First-principles data

HSE06+rVV10 on r²SCAN+rVV10 geometries run on Sr adatom on a free-standing 1T-PtS₂ monolayer containing a single top-layer S vacancy (remark: the same calculation in r2SCAN+rVV10 missed its lab check) finished: binding strength at the deepest site, measured from the isolated atom (positive if bound) = 4.53 eV, energy of the transition state for crossing the sheet, with the free atom as zero = -1.61 eV, energy of the lowest-energy site referenced to the adatom on the pristine sheet = -1.63 eV, energy change from an adatom on the pristine sheet to the transition state for crossing the sheet = 1.29 eV
RPBE on rescaled r²SCAN geometries run on Mo (space group Im-3m), C-F pair (interstitial C and F off-centre on a vacant Mo site), 108-site supercell, 2.32 Å apart, sharing no host neighbours, C beside 5 Mo, F beside 3 Mo (remark: not checked against measurements; may include binding to the vacancy beside F; the interaction reaches far, so further shells and periodic images may matter) finished: binding energy E_b (positive values indicate an attractive interaction) = 0.638 eV
HSE06+rVV10 on r²SCAN+rVV10 geometries run on h-BN monolayer, free-standing, with a 21.8° tilt grain boundary of 5- and 7-membered rings with like-atom N-N bonds, and one Pb atom (remark: the same calculation in r2SCAN+rVV10 missed its lab check) finished: binding strength at the deepest site, measured from the isolated atom (positive if bound) = 1.08 eV, energy of the transition state for crossing the sheet, with the free atom as zero = 4.24 eV, energy of the lowest-energy site referenced to the adatom on the pristine sheet = -0.58 eV, energy change from an adatom on the pristine sheet to the transition state for crossing the sheet = 4.74 eV
RPBE on r²SCAN+rVV10 geometries run on one Sc atom on free-standing monolayer 1T-HfS2 with two S vacancies, one in each face and as close as they can be (remark: the same calculation in r2SCAN+rVV10 missed its lab check; a site away from the opening is lower) finished: binding strength at the deepest site, measured from the isolated atom (positive if bound) = 4.03 eV, energy of the lowest-energy site referenced to the adatom on the pristine sheet = -0.22 eV
RPBE-D3(0) on r²SCAN+rVV10 geometries run on free-standing graphene membrane with a 21.8° 5-7 tilt grain boundary and one Si atom (remark: barely checked against measurements; a lower site may be missing) finished: energy released on binding the free atom at its most stable site = 1.38 eV, energy of the deepest site relative to adsorption on the pristine sheet = -0.95 eV
RPBE on rescaled r²SCAN geometries run on copper (space group Fm3̄m), Ta-S pair (Ta on Cu's site and S on Cu's site), 108-site supercell, r = 3.94 Å, lattice-site spacing 3.57 Å, no neighbours of the host in common (remark: the same calculation in r2SCAN missed its lab check on indium's pairs in Cu and Ag; the interaction reaches far, so further shells and periodic images may matter) finished: binding energy E_b (positive values indicate an attractive interaction) = -0.102 eV
rev-vdW-DF2 on r²SCAN+rVV10 geometries run on one Ca atom on free-standing monolayer 1H-MoTe2 with one Te vacancy in the upper face (remark: the same calculation in r2SCAN+rVV10 missed its lab check) finished: binding strength at the deepest site, measured from the isolated atom (positive if bound) = 3.36 eV, energy of the transition state for crossing the sheet, with the free atom as zero = 0.46 eV, energy of the lowest-energy site referenced to the adatom on the pristine sheet = -2.41 eV, energy change from an adatom on the pristine sheet to the transition state for crossing the sheet = 1.41 eV
r²SCAN run on ruthenium metal (space group P6₃/mmc), F-N pair (F off-centre on a vacant Ru site and interstitial N), 96-site cell, pair separation 2.42 Å, no common host neighbours, F with 3 and N with 5 Ru neighbours (remark: not checked against measurements; may include binding to the vacancy beside F; the interaction reaches far, so further shells and periodic images may matter) finished: binding energy E_b (positive values indicate an attractive interaction) = 1.313 eV
HSE06+rVV10 on r²SCAN+rVV10 geometries run on Cs single atom on free-standing 1L 1T-PtSe₂ with one V_Pt (remark: the same calculation in r2SCAN+rVV10 missed its lab check; a much deeper state that heals the lattice may be missing) finished: binding strength at the deepest site, measured from the isolated atom (positive if bound) = 3.26 eV, energy of the lowest-energy site referenced to the adatom on the pristine sheet = -1.13 eV
HSE06+rVV10 on r²SCAN+rVV10 geometries run on one Nb atom on free-standing graphene with a divacancy rebuilt as three pentagons and three heptagons (remark: the same calculation in r2SCAN+rVV10 missed its lab check) finished: binding strength at the deepest site, measured from the isolated atom (positive if bound) = 3.64 eV, energy of the transition state for crossing the sheet, with the free atom as zero = -0.02 eV, energy of the lowest-energy site referenced to the adatom on the pristine sheet = -2.44 eV, energy change from an adatom on the pristine sheet to the transition state for crossing the sheet = 1.18 eV
r²SCAN run on iridium (space group Fm3̄m), Si-O pair (Si on Ir's site and O off-centre on a vacant Ir site), separated by 1.70 Å, their lattice sites by 2.72 Å, no host atom adjacent to both, 2 Ir around O, 108-site supercell (remark: this method missed its lab check on indium's pairs in Cu and Ag; may include binding to the vacancy beside O; the interaction reaches far, so further shells and periodic images may matter) finished: binding energy E_b (positive values indicate an attractive interaction) = 1.339 eV
RPBE on r²SCAN+rVV10 geometries run on one Sn atom on free-standing monolayer 1H-MoS2 with Re in place of one Mo (remark: the same calculation in r2SCAN+rVV10 missed its lab check; a lower state that displaces an atom of the sheet isn't counted) finished: binding strength at the deepest site, measured from the isolated atom (positive if bound) = 0.71 eV, energy of the lowest-energy site referenced to the adatom on the pristine sheet = -0.07 eV